Formula	Functional	Remark	Result
Au(001) deposited on B$_{2}$O$_{3}$(01$\bar{1}$1)	r2SCAN+rVV10	this method failed a lab check: a work of adhesion's change between two substrates	work of interfacial separation per unit area 0.35 J m⁻²; adhesion energy W$_{ad}$ (capped at twice the metal's surface energy) 0.35 J m⁻²; wetting angle 139 degrees
P63/mmc Pt2B(0001) on Pca21 HfO2(210)	r2SCAN+rVV10 with HSE06 band edges	this method failed a lab check: a barrier's change between two metals on one substrate	electron injection barrier 3.05 eV; hole injection barrier 2.99 eV
MoS$_{2}$ monolayer contacted by ZrSiSe	r2SCAN+rVV10 with HSE06 band edges	this method failed a lab check: a barrier's change between two contacts, against spectra	electron injection barrier 0.804 eV; hole injection barrier 1.274 eV
cubic NbN(100) deposited on rhombohedral MoS$_{2}$(0001)	r2SCAN+rVV10 with HSE06 band edges	this method failed a lab check: a barrier's change between two metals on one substrate	electron injection barrier 0.34 eV; hole injection barrier 1.07 eV
Pm-3m HoRh(110) on Ia-3 AgSbF6(110)	r2SCAN+rVV10	-	minimum distance across the interface d$_{min}$ 2.18 angstrom; interfacial dipole -1.90 eV
C49-TiSi2 on Si(001), with segregated Te	r2SCAN	-	γ$_{int}$ 1.41 J m⁻²
Au(111) on Nb2O5(100) (B-type pentoxide structure)	r2SCAN+rVV10	this method failed a lab check: a work of adhesion's change between two substrates	work of interfacial separation per unit area 0.59 J m⁻²; adhesion energy W$_{ad}$ (capped at twice the metal's surface energy) 0.59 J m⁻²; wetting angle 121 degrees
InGaP$_{2}$(001) covered by TaTe$_{2}$	r2SCAN with HSE06 band edges	this method failed its lab check	electron injection barrier 1.19 eV; hole injection barrier 0.54 eV
LaIr2 on AlSb(110)	r2SCAN with HSE06 band edges	this method failed its lab check	electron injection barrier 1.03 eV; hole injection barrier 0.54 eV
film of tetragonal HfO$_{2}$(101) on rhombohedral TlBiS$_{2}$(0001)	r2SCAN+rVV10	-	interface separation energy 0.26 J m⁻²; minimum distance across the interface d$_{min}$ 2.80 angstrom; interfacial dipole 0.38 eV
Im-3m Mo(110) on Pm-3m ThRh3(100)	r2SCAN+rVV10	-	interface separation energy 5.12 J m⁻²; minimum distance across the interface d$_{min}$ 2.46 angstrom; CPD -0.22 eV
AlN(0001) covered by ZrNi$_{2}$Si$_{2}$	r2SCAN	-	γ$_{int}$ 2.11 J m⁻²